Zr2Si on top of Si(001), with W segregated at the interface | r2SCAN meta-GGA | specific interface energy γ_i 0.72 J/m^2
Bi on ZnO(000-1) | r2SCAN meta-GGA | specific interface energy γ_i 1.02 J/m^2
VSi2 on top of diamond(110) | r2SCAN meta-GGA | specific interface energy γ_i 3.90 J/m^2
HfSi2 on Si(001), with segregated Sb | r2SCAN meta-GGA | specific interface energy γ_i 1.13 J/m^2
CaBi2 on top of Ge(001) | r2SCAN meta-GGA | specific interface energy γ_i 0.09 J/m^2
YIr on top of CdSe(10-10) | r2SCAN meta-GGA | specific interface energy γ_i -0.72 J/m^2
Sc5Si3 on top of Si(001), with In segregated at the interface | r2SCAN meta-GGA | specific interface energy γ_i 0.83 J/m^2
CaAl2 on top of β-Ga2O3(100) | r2SCAN meta-GGA | specific interface energy γ_i -2.92 J/m^2
YSe on AlN(000-1) | r2SCAN meta-GGA | specific interface energy γ_i 1.44 J/m^2
Au2Pb on top of AlGaN2(10-10) | r2SCAN meta-GGA | specific interface energy γ_i 1.50 J/m^2
V3Rh on top of GaP(001) | r2SCAN meta-GGA | specific interface energy γ_i 0.14 J/m^2
RhPb2 on top of GaN(0001) | r2SCAN meta-GGA | specific interface energy γ_i 1.59 J/m^2
Zr3Co on top of CdZnTe2(001) | r2SCAN meta-GGA | specific interface energy γ_i -0.20 J/m^2
Pt2Ge on GaN(000-1) | r2SCAN meta-GGA | specific interface energy γ_i 1.28 J/m^2
ScNi2Ga on top of GaP(001) | r2SCAN meta-GGA | specific interface energy γ_i 0.24 J/m^2
Hf5Ga3 on ZnS(001) | r2SCAN meta-GGA | specific interface energy γ_i 0.10 J/m^2